First-principles data

4H-SiC, N interstitial (N_i), 4H polytype, charge 0, Cs symmetry, local vibrational mode: the 3rd highest of 4
functional: DFT-r2SCAN
harmonic wavenumber: 1045 cm-1
harmonic wavenumber (¹⁵N in place of ¹⁴N at the defect's N): 1019 cm-1

gas-phase reaction cyclo[CH(CH3)CH2CH2CH2CH2] → cyclo[C(CH3)CH2CH2CH2CH] + H2
functional: optB88-vdW//PBE0-D3(BJ)
remark: not checked against measurements
reaction enthalpy at 298 K: 88.5 kJ/mol